Calculated properties

According to ωB97M-V/SMD//B3LYP-D4 with no outer waters, [Ni(CH2N5)(H2O)5]+ (solvent: water) (octahedral, triplet, ligand bound by 1 ring N; ligand, in any protonation state: 5-aminotetrazolate) has an ε_HOMO of -9.476 eV, an orbital energy of the possibly diffuse LUMO of 0.516 eV, a ΔG_solv (implicit solvent) of -382.2 kJ mol⁻¹ and a dipole moment (origin at the center of mass) of 14.24 D.
According to PBEsol ΔSCF on r2SCAN+rVV10 geometries, a B atom (bonded to H and 2 N; one of 3 alike) of gaseous borazine (one molecule in free space) has a B 1s CEBE (vs. vacuum, calibrated to one measured line) of 196.29 eV and a ΔEB(B 1s) relative to B bound to 3 Cl in BCl3(g) of -3.69 eV.
At the r2SCAN+rVV10 level, the etch step (*NH)2(*O)SiF + HF(g) + HF(g) → (*NH)(*O)SiF2···*NH2 + HF(g) (HF adding across the Si-N back bond, with a second HF as the proton's relay; NH in place of two of the site's O neighbours) on α-cristobalite SiO2(101) with 4.9 Q3 silanols per nm² (cell area 1.63 nm²) (remark: not checked against measurements; a better way to the gas may need less) shows a desorption energy (E_des) of the gas-phase product of 0.68 eV.
According to HSE06 (relaxed in HSE06), hydrogen interstitial defect in a-In-Zn-O, In/Zn = 1/5 (150-atom cell, configuration 3) (remark: a learned potential made the glass; the activation energy is too high, to judge by measurements) has a long-range migration barrier from the lowest-energy site, charge state +1 of 1.26 eV.
At the ωB97M-V//ωB97X-D3(BJ) level, the gas-phase dissociation MoO2(acac)⁺ → MoO(acac)⁺ + O (acac: acetylacetonato) (remark: not checked against measurements) shows a dissociation energy (T = 0 K) of 5.58 eV.
At the r2SCAN on r2SCAN+rVV10 geometries level, the reaction Si-O + HF → Si-F + H-O of one molecule with one Si-O bond in amorphous organosilicate dielectric (SiCOH) containing one -CH3 group per silicon atom (simulated as Si22C22O33H66) (single typical site: bond length 1.62 Å, Si under attack with 3 O and 1 C neighbors, departing O with 2 Si neighbors and a bond angle of 150°) (remark: barely checked against measurements; the glass is a bond-switching model; probably about 0.2 eV too low, to judge by coupled cluster on molecules) shows an E(TS) − E(free molecule) − E(empty glass) of 0.97 eV and an energy barrier relative to the most stable pre-reaction complex at the bond of 1.37 eV.
At the transition-state theory with Eckart tunneling on r2SCAN-D4//ωB97X-D3(BJ) level, the gas-phase oxidative addition Co(CO)3 + HI → CoHI(CO)3 (remark: the same calculation in ωB97M-V missed its lab check on rates; overstated, as the saddle lies below the reactants; may be far slower at low pressure) shows a base-10 logarithm of the limiting high-pressure rate constant k∞ in cm³ molecule⁻¹ s⁻¹ at 100 °C of -9.6, a base-10 logarithm of the limiting high-pressure rate constant k∞ in cm³ molecule⁻¹ s⁻¹ at 200 °C of -9.7, a base-10 logarithm of the limiting high-pressure rate constant k∞ in cm³ molecule⁻¹ s⁻¹ at 300 °C of -10.0 and a base-10 logarithm of the limiting high-pressure rate constant k∞ in cm³ molecule⁻¹ s⁻¹ at 400 °C of -10.3.
At the scalar-relativistic r2SCAN level, an isolated C⁰–Hf⁰ atom pair (lowest state found, a positive value means Hf is the positive end of the dipole) shows a μ(R = 0.5 Å) of 0.45 D, a μ(R = 0.6 Å) of 0.97 D, a μ(R = 0.7 Å) of -0.57 D, a μ(R = 0.8 Å) of 0.22 D, a μ(R = 0.9 Å) of 1.59 D and a μ(R = 1 Å) of -0.93 D.
According to RPBE//PBE0-D3(BJ), the gas-phase reaction Al(C2H5)2Cp → AlH(C2H5)Cp + C2H4 (remark: the same calculation in ωB97M-V missed its lab check on main-group barriers) has a single-step activation enthalpy at 298 K of 136.9 kJ mol⁻¹.
According to CCSD(T)//PBE0-D3(BJ), the gas-phase reaction W(CO)3 → W(CO)2 + CO has a BDE at 298 K of 263.8 kJ mol⁻¹.
According to ωB97X-D3(BJ), the gas-phase protolysis Ru(C2H5)Cp(CO)2 + HCOOH → Ru(C2H5)(HCOO)(CO)2 + CpH has a ΔSr(T = 298 K, P = 1 bar) of 4.8 J/(mol K) and a ΣZPE(products) − ΣZPE(reactants) of -3.2 kJ mol⁻¹.
At the scalar-relativistic MP2 level, an isolated Fe⁰–Ag⁰ atom pair (lowest-energy state found, with respect to the isolated atoms) (remark: not checked against measurements) shows an interaction potential at an internuclear distance of 1.3 Å of 33.73 eV, an interaction potential at an internuclear distance of 1.5 Å of 14.35 eV, an interaction potential at an internuclear distance of 1.6 Å of 8.926 eV and an interaction potential at an internuclear distance of 1.8 Å of 2.769 eV.